Crystal	System	Method	Remark	Lower end of the Mo–Mo bond-length range [Å]	d_max(Mo–Mo) [Å]	Mo–Cl bond length to the adsorbate [Å]
adsorbate-free Mo(110)	surface Mo atom (bonded to 10 Mo, and to Cl of the adsorbate; 0.1 Å above the adsorbate-free surface's top heavy atom; one of 5 alike) beside the adsorbed product of the step TaCl5 → TaCl4* + Cl*, coverage 0.89 per nm²	r2SCAN+rVV10	the product may have lower forms	2.63	3.18	2.74